DFT results

formula	system	theory	remark	result
an adlayer of acac on Al/Cu-terminated θ-CuAl2(101)	1.41 nm² cell, acac: acetylacetonate	r²SCAN+rVV10//rev-vdW-DF2	not checked against measurements	mean formation energy per adsorbate (0.7 per nm², against CH4(g), H2O(g) and H2(g)) 3.88 eV; mean formation energy per adsorbate (1.4 per nm², against CH4(g), H2O(g) and H2(g)) 3.94 eV; mean formation energy per adsorbate (2.1 per nm², against CH4(g), H2O(g) and H2(g)) 4.03 eV; mean formation energy per adsorbate (2.8 per nm², against CH4(g), H2O(g) and H2(g)) 4.16 eV; mean formation energy per adsorbate (3.6 per nm², against CH4(g), H2O(g) and H2(g)) 4.24 eV
CH$_3$O/η2-CuAl(001) (Al/Cu-terminated, b < c < a setting)	simulation cell of 1.23 nm² in the surface plane	r²SCAN+rVV10//rev-vdW-DF2	not checked against measurements; the surface itself rearranges	mean formation energy per adsorbate (4.1 per nm², against CH4(g), H2O(g) and H2(g)) -0.28 eV; mean formation energy per adsorbate (5.7 per nm², against CH4(g), H2O(g) and H2(g)) -0.25 eV
an adlayer of Cp on Al-terminated D023-ZrAl3(110)	1.47 nm² cell	r²SCAN+rVV10//rev-vdW-DF2	not checked against measurements	mean formation energy per adsorbate (4.8 per nm², against CH4(g) and H2(g)) 6.37 eV
atomic O adlayer on Rh(100)	simulation cell of 1.16 nm² in the surface plane	RPBE//rev-vdW-DF2	-	mean formation energy per adsorbate (0.9 per nm², against O2(g)) -1.68 eV; mean formation energy per adsorbate (2.6 per nm², against O2(g)) -1.69 eV